* MnO6Pd3 (Cmmm): HSE06 (remark: doubtful) calculated band-gap energy 0.75 eV